When a surface Rh atom (bonded to 9 Rh, and to C and Al of the adsorbate; 0.2 Å above the adsorbate-free surface's top heavy atom) beside intact adsorbed AlMe2Cl on bare Rh(111) (coverage 1.01 per nm²) is calculated with r2SCAN on r2SCAN+rVV10 geometries (remark: partly dissociated, with a bond stretched by over 18%; at best metastable, as a reacted form is lower), the Q_Bader of Rh (ground state) is -0.24 e and the Bader charge of Rh with the core hole (hole charge included) is -0.30 e.

We ran r2SCAN+rVV10 on one Rh atom on free-standing nanoporous graphene with a pore made by removing one carbon hexagon, its 6 rim atoms replaced by O (as adsorbed) and found that its net atomic charge of Rh from Bader analysis is 0.21 e, its Rh magnetic moment (Hirshfeld) is 0.81 μB, its net magnetic moment (spin) is 1 μB and its shortest Rh-C distance is 2.02 Å.